PdNi5Al6 (space group C2/m), -0.75% biaxial strain in the (010) plane | SevenNet-l3i5 (machine-learned potential) | strain energy: 0.324 meV per atom | average in-plane stress (tensile positive): -0.534 GPa
CoRu3 (space group P-6m2, hexagonal), -2% (0001) biaxial strain | DFT-PBEsol | a-axis length: 2.606 Å | unit-cell edge length c: 8.331 Å | density: 12.27 g/cm^3 | mean distance to the closest neighbouring atom: 2.543 Å | maximum first-shell bond length around cobalt: 2.606 Å
ZrTiSi2 (space group Pmn21), +1.5% uniaxial strain along [100] | DFT-PBE | maximum first-shell bond length around titanium: 2.771 Å | ⟨ε_⊥⟩: -0.426 %
ordered Ga1.5In0.5O3 (space group Cm, monoclinic) | DFT-PBEsol | volume per atom: 11.5 Å³ per atom
ZrCl4 (zirconium(IV) chloride) (space group P2/c, monoclinic), -1.2% uniaxial deformation along [100] | DFT (LDA) | strain energy: 0.225 meV per atom | uniaxial normal stress (compression negative): -0.247 GPa
Bi2LaBa3 (space group Immm, orthorhombic) | MACE-MPA-0 (machine-learned potential) | volume per atom: 42.5 Å³ per atom
In4B4As3Sb5 (space group Pmm2), +1.5% uniaxial strain along [100] | optB88-vdW | density of states within about 0.4 eV of the Fermi energy: 0.157 states/eV per atom
ZnPbSeTe (space group R3m, rhombohedral) | MACE-MPA-0 (machine-learned potential) | ΔH_f: -0.40 eV per atom
ordered In0.5Ga0.5P0.5Sb0.5 (space group Pmm2, orthorhombic), +1.2% (100) biaxial strain | DFT-PBEsol | a-axis length: 4.155 Å | b-axis length: 4.304 Å | unit-cell edge length c: 6.103 Å | density: 5.131 g/cm^3 | mean distance to the closest neighbouring atom: 2.532 Å | shortest Sb–neighbor distance in the first coordination shell: 2.640 Å
ordered AlP0.25As0.25Sb0.5 (space group Cm, monoclinic) | r2SCAN+rVV10 (remark: doubtful: it includes the strain energy of another functional's geometry) | ΔH_f: -0.40 eV per atom
Ti2CSe2 (space group I4/mmm, tetragonal), using the Ti2CS2 cell parameters | rev-vdW-DF2 | density of states within about 0.2 eV of the Fermi energy: 0.508 states/eV per atom
ordered In0.5Al0.5Sb (space group R3m, rhombohedral) | DFT-PBE | total energy with respect to the P-4m2-ordered phase: 7.852 meV per atom